Simulation summary

* dissociation of gaseous SiF2(SH)⁻ into SiF2 and SH⁻: ωB97M-V//ωB97X-D3(BJ) (remark: not checked against measurements) D(0 K) 1.78 eV
* gas-phase fragmentation of the WF2(OH)⁻ anion to WF(OH)⁻ and atomic fluorine: ωB97M-V//ωB97X-D3(BJ) (remark: not checked against measurements) D(0 K) 5.57 eV
* gas-phase dissociation Co(allyl)(CO)3⁺ → Co(CO)3⁺ + allyl: ωB97M-V//ωB97X-D3(BJ) (remark: not checked against measurements; far from the other functionals; the double hybrid and the other functionals disagree) D(0 K) 2.22 eV
* gas-phase dissociation AlMe(NHtBu)⁺ → Al(NHtBu)⁺ + CH3: ωB97M-V//ωB97X-D3(BJ) (remark: not checked against measurements) D(0 K) 3.73 eV
* gas-phase dissociation SiMeF2⁺ → SiMeF + F⁺: ωB97M-V//ωB97X-D3(BJ) (remark: not checked against measurements) D(0 K) 14.92 eV
* the gas-phase dissociation NiO(OH)⁺ → Ni(OH)⁺ + O: ωB97M-V//ωB97X-D3(BJ) (remark: not checked against measurements; a ground state's spin is unsure) D(0 K) 1.39 eV
* gas-phase dissociation Mo(NtBu)2Cl⁺ → Mo(NtBu)2 + Cl⁺: ωB97M-V//ωB97X-D3(BJ) (remark: not checked against measurements; a ground state's spin is unsure) D(0 K) 10.36 eV
* the gas-phase dissociation CaCl⁺ → Ca + Cl⁺: ωB97M-V//ωB97X-D3(BJ) (remark: not checked against measurements) D(0 K) 11.16 eV
* bond cleavage in isolated Mo(CO)2(N2)⁻ giving Mo(CO)2⁻ + N2: ωB97M-V//ωB97X-D3(BJ) (remark: not checked against measurements) D(0 K) 1.01 eV
* the gas-phase dissociation CH2BrI⁺ (rearranged) → CH2Br + I⁺: ωB97M-V//ωB97X-D3(BJ) (remark: not checked against measurements) D(0 K) 2.93 eV
* the gas-phase dissociation InMe(NMe2)⁻ → InMe + NMe2⁻: ωB97M-V//ωB97X-D3(BJ) (remark: not checked against measurements) D(0 K) 2.18 eV
* the gas-phase dissociation SiMe2(NHtBu)⁺ → SiMe2 + NHtBu⁺ (rearranged): ωB97M-V//ωB97X-D3(BJ) (remark: not checked against measurements) D(0 K) 2.69 eV
* gas-phase dissociation BMe3(NH3)⁺ → BMe3⁺ + NH3: ωB97M-V//ωB97X-D3(BJ) (remark: not checked against measurements) D(0 K) 1.86 eV
* gas-phase dissociation Ta(NMe2)5⁺ → Ta(NMe2)4 + NMe2⁺: ωB97M-V//ωB97X-D3(BJ) (remark: not checked against measurements; a ground state's spin is unsure; the ion is taken intact, though it has a lower isomer) D(0 K) 5.39 eV
* TaClBr + Cl⁺ dissociation channel of isolated TaCl2Br⁺: ωB97M-V//ωB97X-D3(BJ) (remark: not checked against measurements; a ground state's spin is unsure) D(0 K) 10.33 eV
* the gas-phase dissociation Sc(SH)⁺ → Sc⁺ + SH: ωB97M-V//ωB97X-D3(BJ) (remark: not checked against measurements) D(0 K) 3.34 eV
* the gas-phase dissociation InCl2(OH)⁺ → InCl2⁺ + OH: ωB97M-V//ωB97X-D3(BJ) (remark: not checked against measurements) D(0 K) 0.95 eV
* In(NH2)2⁺ + F dissociation pathway of isolated InF(NH2)2⁺: ωB97M-V//ωB97X-D3(BJ) (remark: not checked against measurements) D(0 K) 2.50 eV
* the gas-phase dissociation Ru(CO)(N2)⁺ → Ru(N2)⁺ + CO: ωB97M-V//ωB97X-D3(BJ) (remark: not checked against measurements) D(0 K) 1.63 eV
* unimolecular decomposition SbH2Cl⁻ → H⁻ + SbHCl in vacuum: ωB97M-V//ωB97X-D3(BJ) (remark: not checked against measurements) D(0 K) 2.86 eV
* Mo(CO)4 + Br⁺ dissociation channel of isolated MoBr(CO)4⁺: ωB97M-V//ωB97X-D3(BJ) (remark: not checked against measurements; a ground state's spin is unsure) D(0 K) 6.44 eV
* the gas-phase dissociation Ga(NMe2)⁺ → Ga⁺ + NMe2: ωB97M-V//ωB97X-D3(BJ) (remark: not checked against measurements) D(0 K) 1.61 eV
* SiCl2(C2H4)⁺ → C2H4⁺ + SiCl2 (gas phase): ωB97M-V//ωB97X-D3(BJ) (remark: not checked against measurements) D(0 K) 2.60 eV
* gas-phase Br-loss channel [SbOBr3]⁺ → [SbOBr2]⁺ (isomerized) + Br: ωB97M-V//ωB97X-D3(BJ) (remark: not checked against measurements) D(0 K) 1.06 eV